Computed values

Crystal & Space group & Case & Functional & Remark & Result \\
\hline
CBrN & Pmmn & - & r2SCAN+rVV10 & doubtful: it relaxed to a cell whose proportions differ from the given one's by over 8% & mean atomic volume 21.1 Å3/atom \\
K2Na2MgZn3P4 & Fmm2 & - & PET-OMAD-S (machine-learned potential) & - & ΔEf -0.46 eV/atom \\
HfSn2Se6 & R-3 & [11-20] axis strained uniaxially by +1.2% & rVV10 & without LO-TO splitting & highest phonon wavenumber at q = 0 (without LO–TO splitting) 207 cm⁻¹ \\
Ga2Al2N3Sb & Cmm2 & - & PBEsol & - & lowest zone-center optical phonon frequency (negative if imaginary) 94.71 cm⁻¹ \\